ωB97M-V//ωB97X-D3(BJ) gives the oxidative addition reaction [Ir(cod)(acac)] + SiH2Cl2 → [IrH(SiHCl2)(cod)(acac)] in the gas phase (acac: acetylacetonate, cod: 1,5-cyclooctadiene) (remark: this method missed its lab check on transition metals' reaction enthalpies) an enthalpy change from reactants to products at 298 K of -82.1 kJ mol⁻¹, a reaction free energy ΔG at 100 °C and 1 bar of -14.0 kJ mol⁻¹, a reaction free energy ΔG at 200 °C and 1 bar of 5.0 kJ mol⁻¹, a reaction free energy ΔG at 300 °C and 1 bar of 23.9 kJ mol⁻¹ and a reaction free energy ΔG at 400 °C and 1 bar of 42.7 kJ mol⁻¹.
PBEsol predicts that randomly distributed substitutional S on W sites in tungsten (W) (space group Im-3m) (3.0 per 100 lattice sites) has a d_min(S–S) of 3.17 Å, a shortest S–W distance of 2.42 Å and a d_min(W–W) of 2.67 Å.